| crystal | symmetry | theory | remark | result | experiment |
|---|---|---|---|---|---|
| Cd2GeSiAs2P2 | C2 | r2SCAN | doubtful | ε_∞ (isotropic average) 11.31; zero-frequency electronic refractive index (directional average) 3.364 | - |
| PbHg2MgS4 | I-4 | r2SCAN | - | ε_∞ (isotropic average) 6.450; zero-frequency electronic refractive index (directional average) 2.540 | - |
| Mg2Sn2Se3Te | Cm | PBEsol | doubtful | ε_∞ (isotropic average) 18.41; zero-frequency electronic refractive index (directional average) 4.291 | - |
| rock-salt BaTe | Fm-3m | r2SCAN | - | ε_∞ (isotropic average) 5.299; zero-frequency electronic refractive index (directional average) 2.302; n_e − n_o 0.000 | electronic permittivity 5.3 (rock-salt), refractive index 2.44 (at 589 nm) |
| K2TaNbO6 | Imm2 | r2SCAN+D3(BJ) | - | ε_∞ (isotropic average) 5.003; zero-frequency electronic refractive index (directional average) 2.237 | KTa0.5Nb0.5O3 (alloy): refractive index 2.275 (film, at 488 nm) |
| K3AgAu2Cl6 | C2/m | PBEsol | - | ε_∞ (isotropic average) 2.416; zero-frequency electronic refractive index (directional average) 1.554 | - |
| Ca3Zn3S5Se | P3m1 | r2SCAN+D3(BJ) | - | ε_∞ (isotropic average) 4.572; zero-frequency electronic refractive index (directional average) 2.138; n_e − n_o -0.096 | - |
| As2O3 (arsenic trioxide) | Fdd2 | LDA | - | ε_∞ (isotropic average) 3.452; zero-frequency electronic refractive index (directional average) 1.858 | As2O3 (claudetite): refractive index 1.92 (at 589 nm, anisotropic crystal) |